DFT results

| Formula | Space group | System | Method | Remark | Result |
|---|---|---|---|---|---|
| dmbd adsorbed on Ru(10-15) | - | dmbd: 2,3-dimethylbutadiene | optB88-vdW//rev-vdW-DF2 | the same calculation in rev-vdW-DF2 missed its lab check on binding energies | ΔG_ads (harmonic approximation, 200 °C, 10 Pa) -1.76 eV; ΔG_ads (harmonic approximation, 300 °C, 10 Pa) -1.48 eV; ΔG_ads (harmonic approximation, 400 °C, 10 Pa) -1.20 eV |
| gas-phase reaction Si(OCH3)3(CH2CH2CH3) + Si(OH)(NH2)3 → Si(NH2)3(OSi(OCH3)2(CH2CH2CH3)) + CH3OH | - | second reactant: a molecular model of a silanol on nitride; surface modeled: silicon nitride | ωB97M-V//ωB97X-D3(BJ) | not checked against measurements | 298 K activation enthalpy for the singlet channel measured from the separated-reactant asymptote 68.4 kJ/mol |
| gas-phase dissociation Zr(NMe2)(OH)3 → Zr(NMe2)(OH)2 + OH | - | - | r2SCAN-D4//ωB97X-D3(BJ) | not checked against measurements | bond dissociation energy (BDE) at 0 K 5.18 eV |
| F-43m SiGe with [N_Si] = 1.5×10²¹ cm⁻³ (6.25% of Si sites) | - | ordered-alloy model without spin-orbit coupling, periodic arrangement of neutral dopant atoms, undoped bulk r2SCAN cell dimensions | r²SCAN | not checked against measurements | relative conduction band velocity at EF assuming one electron per dopant (doped over undoped, with the dopant-array band-folding correction) 0.86; spectral weight of the unfolded conduction band at the level corresponding to one electron per dopant 66 %; N-derived fraction of the conduction band (CB) at the nominal Fermi level for one electron per impurity 8.6 %; wavefunction weight of the undoped conduction band on the replaced atom, at the nominal Fermi level for one electron per impurity atom 3.0 % |
| CaRh₂B₂ | Fddd, no. 70 | r2SCAN-relaxed structure, a < b < c | r²SCAN | - | ⟨vF⟩ 4.77 ×10⁵ m/s |
| bare (110)-oriented molybdenum surface | - | C atom (in C12H11Mo; bonded to H and 2 C, and to Mo of the surface) of reacted Mo(C6H6)2 (split into C12H11Mo (on Mo) and H (on Mo)), adsorbed at a surface density of 0.89 × 10¹⁴ per cm² | r2SCAN ΔSCF on r2SCAN+rVV10 geometries | its lab check passed, but had no case like this; other products may be lower | C 1s XPS peak position on a Fermi-referenced binding-energy scale calibrated with one measured line 284.05 eV |
| gaseous OsI2 | - | name: osmium diiodide | binary-encounter-Bethe (BEB) theory on Hartree-Fock orbitals with an ωB97M-V threshold | not checked against measurements; its ionization threshold is unsure; Hartree-Fock's electronic state may differ from DFT's | peak value of the total electron ionisation cross-section Q_ion 15.0 Å²; peak position of the electron-impact ionization cross section 58 eV |
| bare amorphous InGaZnO₄ substrate | - | Si atom (in H8NSi3; bonded to 2 H and N, and to O of the surface) of reacted trisilylamine (split into H8NSi3 (on O and Zn) and H (on Ga)), adsorbed at a surface density of 0.86 × 10¹⁴ per cm² | r2SCAN+rVV10 | one small patch, and a learned potential made the glass; other products may be lower | length of the shortest silicon–hydrogen bond 1.48 Å; Si-H bond length (max) 1.49 Å; bond distance R(Si–N) 1.82 Å; silicon–oxygen bond distance to the surface 1.59 Å; vertical position with respect to the top non-H surface atom prior to adsorption 1.2 Å |
| bare W(110) versus amorphous Si3N4 with 4.3 NH2 and 4.3 NH per nm² | - | initial uptake of MoCl5 after the inhibitor 1-hexene (100 Pa; a full layer wherever it stays), precursor at 10 Pa | transition-state theory on rev-vdW-DF2//r2SCAN+rVV10 (no better than guessing on published processes) | this method missed its lab check on sticking probabilities; first steps on ideal surfaces, not a film's selectivity; one patch of a glass that a learned potential made; the slab has a lower form; this approach missed its lab check on selectivity; uptake on Si3N4 may be too high; uptake on W(110) is rough | log10(R_W(110)/R_Si₃N₄) for uptake at 250 °C 0.0; log10(R_W(110)/R_Si₃N₄) for uptake at 400 °C 0.5 |
| amorphous TiO2 with 4.1 OH per nm² | - | reaction O-[C6H11]* + MoCl5 → O-MoCl4* + [C6H11]Cl at a full inhibitor layer of 3-hexyne (bound by hexyne + H* → C6H11*; 2.7 per nm²), 1.46 nm² cell | r2SCAN+rVV10 | an unconfirmed saddle; one patch of a glass that a learned potential made | interatomic distance between the reacting carbon and chlorine atoms at the transition state 1.70 Å; interatomic distance between the reacting molybdenum and oxygen atoms at the transition state 1.92 Å; interatomic distance between the reacting carbon and oxygen atoms at the transition state 2.18 Å; interatomic distance between the reacting molybdenum and chlorine atoms at the transition state 3.52 Å |
| MoF₄⁺ + O + 2e⁻ channel in electron ionization of gaseous MoOF₄ | - | - | CCSD(T)//ωB97X-D3(BJ) | not checked against measurements; some of this molecule's thresholds have a large triples correction | thermochemical threshold Eth(0 K) 15.54 eV |
| H atom transfer from adsorbed CH₃C to the Si-terminated Mo₅Si₃(110) surface, leaving CH₂C* | - | - | rev-vdW-DF2 | this method missed its lab check | forward barrier Ea,fwd, referenced to the adsorbed reactant 0.57 eV |
| Si(100)-(2×1), with one H on each dimer atom, then modified (H replaced by Br: 6.8 per nm²) | - | recoil ejection of Br from the surface, kick along the outward normal to the Br atom, which has 1 Br-Si bond to the surface and is outermost, 1.18 nm² cell at 0 K, one trajectory after a recoil of 4.862 eV | r2SCAN molecular dynamics | - | atomic-sphere magnetic moment of the Br at t = 16.17 fs 0.00 Bohr magnetons; atomic-sphere magnetic moment of the Br at t = 34.9 fs 0.00 Bohr magnetons; atomic-sphere magnetic moment of the Br at t = 53.61 fs 0.00 Bohr magnetons; atomic-sphere magnetic moment of the Br at t = 81.43 fs 0.00 Bohr magnetons; atomic-sphere magnetic moment of the Br at t = 121.18 fs 0.46 Bohr magnetons |
| HfSiO4 | I41/amd | B on Si's site, in its lowest form at each charge | HSEsol | the supercell may bias an open shell's anisotropy; not checked against measurements | minimum principal component of the elastic dipole tensor for q = 0 (positive = expansive) -14.6 eV; intermediate principal elastic dipole component, charge 0 (sign convention: positive = expansive) -10.0 eV; largest principal value of the elastic dipole tensor in charge state 0 (positive for lattice expansion) -4.2 eV |
| an isolated pair of neutral Ar and Br atoms | - | lowest electronic state found, classical scattering by the repulsive part of the potential, by centre-of-mass energy | scalar-relativistic MP2 | not checked against measurements | momentum transfer cross-section σmt at a collision energy of 100 eV 4.09 Å²; momentum transfer cross-section σmt at a collision energy of 300 eV 2.39 Å²; momentum transfer cross-section σmt at a collision energy of 1000 eV 1.14 Å² |
| AlN (wurtzite), Zn content 33.3% and Ta content 16.7% of cation sites | - | unstressed single-domain crystal, disorder represented by a single Al₂₄Zn₁₆Ta₈N₄₈ quasirandom cell | r²SCAN | the same calculation in r2SCAN+rVV10 missed its lab check; linear only in small strains | d33 16.6 pm/V; d31 -4.8 pm/V; d15 -2.1 pm/V; d33,f piezo coefficient of a clamped thin film (c-axis direction) 11.94 pm/V |
| reaction W((CH3)3CN)2(N(CH3)2)* → W((CH3)3CN)2* + N(CH3)2* on W(110) | - | - | harmonic transition-state theory on RPBE//rev-vdW-DF2 | - | log₁₀ of the forward rate constant kf (s⁻¹) at 200 °C -1.8; log₁₀ of the forward rate constant kf (s⁻¹) at 300 °C 0.7; log₁₀ of the forward rate constant kf (s⁻¹) at 400 °C 2.5; 300 °C reverse rate constant per site at unit coverages, log10(k/s⁻¹) -5.1 |
| amorphous Ta₂O₅ surface with an OH density of 4.7 nm⁻² | - | dimethylbis(methylcyclopentadienyl)hafnium adsorbed, 1.27 nm² surface unit cell | r2SCAN+rVV10 | one patch of a glass that a learned potential made; the slab has a lower form | change in the cell's dipole moment on adsorption (positive if its positive end points outward) 0.16 e Å; ΔE_ZPE of adsorption 0.07 eV; adsorption entropy ΔS_ads at 250 °C and 1 bar, harmonic approximation -201 J/(mol K) |
| SiGe (F-43m) with Sn on 6.25% of the Ge sites (1.5×10²¹ cm⁻³) | - | ordered alloy, periodic array of neutral dopants, at the undoped r2SCAN lattice, no spin-orbit coupling | LAK on r2SCAN geometries | not checked against measurements | free carriers per dopant in the host bands 0.00 |
| reaction Ir(MeCp)(chd)* → Ir(cyclo[C(CH2)CHCHCHCH])(chd)* + H* on Ir(111) precovered with 5.6 NH per nm² | - | 1.61 nm² cell, chd: 1,3-cyclohexadiene | rev-vdW-DF2 | this method missed its lab check on clean surfaces' barriers; the layer has a lower arrangement that the search missed; the barrier may be too high, as the path starts above the reactants' lowest state; the search may have missed a lower arrangement of the layer | forward barrier Ea,fwd, referenced to the adsorbed reactant 1.24 eV; ETS relative to the gas-phase reactant 0.25 eV |
| TiN | Fm-3m | H trapped at a vacancy of Ti, H next to 1 N | r2SCAN+rVV10 on rescaled r2SCAN geometries | not checked against measurements | ZPE-uncorrected E_bind(H_i–vacancy) with attraction taken as positive 1.86 eV; vacancy trap binding energy for the hydrogen interstitial (attraction positive, r2SCAN ZPVE included) 1.82 eV |
| dried amorphous SiO₂ surface with strained, exposed Si and a free OH density of 1.4 nm⁻² | - | N atom (in C2H6N; bonded to 2 C, and to Si of the surface) of reacted Mo(NMe2)4 (split into C6H18MoN3 (on O) and C2H6N (on Si)), adsorbed at a surface density of 0.69 × 10¹⁴ per cm² | PBEsol ΔSCF on r2SCAN+rVV10 geometries | not checked against measurements; one small patch, and a learned potential made the glass; the surface is metastable, as it has a lower form; other products may be lower | core-level N 1s binding-energy shift (relative to N bonded to 2 C and Mo in gaseous Mo(NMe2)4) 1.00 eV |
| alpha-Si₃N₄ | - | point defect Nb_Si, Wyckoff 6c, CN = 4 (N), d_avg = 1.74 Å | DD-RSH-CAM | - | nearest-neighbour distance dNN of Nb (neighbour: N), charge +1 1.90 Å; magnitude of the Nb displacement from its lattice site for defect charge +1 0.10 Å; nearest-neighbour distance dNN of Nb (neighbour: N), charge 0 1.93 Å; magnitude of the Nb displacement from its lattice site for defect charge 0 0.17 Å; nearest-neighbour distance dNN of Nb (neighbour: N), charge -1 1.98 Å; magnitude of the Nb displacement from its lattice site for defect charge -1 0.27 Å |
| N-doped amorphous Ga-Zn-O (one N_O, Ga:Zn = 1:5) | - | O site originally coordinated by Ga (1.81 Å) and two Zn (1.86 and 1.92 Å) | HISS | a learned potential made the glass; not checked against measurements, and a related check on crystals missed; one site in one model; includes a lasting rearrangement of the glass | charge-state transition level (1+/1-) under the CBM 0.87 eV; charge-state transition level (1+/1-) referenced to the VBM 2.54 eV |